We ran PBE0-D3(BJ)//ωB97X-D3(BJ) on the gas-phase oxidative addition CoCp(CO) + CH3CH2I → Co(C2H5)CpI(CO) (remark: the same calculation in ωB97M-V missed its lab check on transition metals' reaction enthalpies) and found that its enthalpy of reaction at 298 K is -68.5 kJ/mol. When an O atom (in C8H19N2OW; bonded to H and W; accepting an H bond from O, donating an H bond to O) of the adsorbed product of the step O-W(NtBu)2(NMe2)* + H2O → O-W(NtBu)2(OH)* + HNMe2 (earlier: W(NtBu)2(NMe2)2 binds at O-H and loses NMe2 as HNMe2) on α-cristobalite SiO2(101) surface with 4.9 single silanol groups per nm² (coverage 0.61 per nm²) is calculated with r2SCAN ΔSCF on r2SCAN+rVV10 geometries (remark: not checked against measurements; the product may have lower forms), the O 1s chemical shift referenced to the oxygen atom bonded to 2 H in the free H2O molecule is -2.32 eV, the O 1s BE shift, initial-state part (reference: O bonded to 2 H in gas-phase H2O) is 0.72 eV and the electronic relaxation part of the oxygen 1s XPS shift, referenced to O attached to 2 H in H2O vapour is -3.04 eV. We ran PW6B95-D3(BJ)//ωB97X-D3(BJ) on the gas-phase reaction of IrH(CO)3 with NH3 giving the oxidative-addition product IrH2(NH2)(CO)3 (remark: the same calculation in ωB97M-V missed its lab check on activation energies) and found that its 298 K activation enthalpy for the singlet channel measured from the separated-reactant asymptote is 138.0 kJ/mol. When an S atom (bonded to H and C, and to 2 W of the surface) of intact adsorbed EtSH on bare W(110) slab (coverage 0.88 per nm²) is calculated with RPBE ΔSCF on r2SCAN+rVV10 geometries (remark: its lab check passed, but had no case like this; at best metastable, as a reacted form is lower), the S 2p3/2 core-level binding energy (CLBE, Fermi-level reference, aligned to one measured peak) is 164.09 eV. We ran PBE0-D3(BJ)//ωB97X-D3(BJ) on the gas-phase dissociative ionization e⁻ + Bi(NMe2)2 → Bi(NMe2)⁺ + NMe2 + 2 e⁻ (remark: not checked against measurements) and found that its thermochemical threshold at 0 K is 8.22 eV. When an O atom (bonded to 2 In and 1 Zn at 1.96 to 2.08 Å) in a-InGaZnO4 (low density, 4.75 g/cc) (defect-free, quenched sample 5) is calculated with r2SCAN with semicore states (remark: such values missed their lab check; a learned potential made the glass), the nuclear quadrupole coupling constant C_Q of ¹⁷O is 4.28 MHz. When tetragonal (P42/nmc) ZrO2 with Y on 6.25% of the cation sites, Ti on 3.12% of the cation sites and compensating vacancies on 1.56% of the O sites (stress-free, one quasi-random Zr29Y2TiO63 cell) is calculated with r2SCAN meta-GGA (remark: not checked against measurements), the pseudocubic short-axis length is 5.109 Å, the intermediate edge length of the pseudocubic cell is 5.109 Å and the largest of the three pseudocubic cell lengths is 5.196 Å. When a defect pair of the Si vacancy and an O interstitial in 4H-SiC (4H polytype, charge -1, spin 1/2, on the hexagonal site of Si, about Cs symmetry, nucleus: Si with 4 C at 1.82 to 1.89 Å, 1.82 Å from the atom with the most spin, mean of 2 alike) is calculated with PBEsol on HSE06 geometries (remark: the isotropic part lacks core polarization), the isotropic hyperfine interaction with the ²⁹Si nucleus is 21.2 MHz and the ²⁹Si dipolar hyperfine coupling T (A∥ = a_iso + 2T) is 0.38 MHz. When Ga-site Al in zinc blende GaP (neutral, 1e20 defects/cm³) is calculated with r2SCAN + T-matrix and Boltzmann transport (remark: this method missed its lab check), the κL (300 K, defect mass perturbation only) is 78.3 W/mK and the lattice thermal conductivity at 300 K with defect scattering from force-constant changes only is 102 W/mK. We ran RPBE on rescaled r2SCAN geometries on a freestanding 1.11-nm-thick (0001)-oriented thin film of MoP (space group P-6m2, no. 187) (7 atomic layers, both faces Mo-terminated, with 5.5 F atoms/nm² adsorbed in an ordered layer on the top face) (remark: not checked against measurements) and found that its energy of adsorption per fluorine atom from 1/2 F2, negative when bound, neglecting zero-point vibrations is -3.77 eV. We ran RPBE//r2SCAN+rVV10 on the etch step *Hf + *OH + HBr(g) → *Hf-Br + H2O(g) (HBr turning OH into H2O; once the site has reacted with 1 HBr) on clean monoclinic HfO2(-111) surface (1.31 nm² cell) (remark: not checked against measurements; other bonds change too) and found that its effective activation energy Ea,eff (largest uphill climb from any state to a later one, desorption included) is 0.20 eV. We ran r2SCAN+rVV10 on a free-standing (011) slab of nonpolar orthorhombic (Pbcn) ZrO2 with 3 cation layers (indexed on a 5.0 × 5.6 × 5.2 Å cell, bare) (remark: not checked against measurements; the Pbcn crystal isn't quite a minimum; the film left that phase as it relaxed, and what it became depends on the search) and found that its mean cation–O bond length for 2-coordinate O at the surface is 1.97 Å, its mean Bader charge of 2-coordinate oxygen at the surface is -1.25 e, its mean cation–O bond length for 3-coordinate O at the surface is 2.11 Å and its mean Bader charge of 3-coordinate oxygen at the surface is -1.32 e.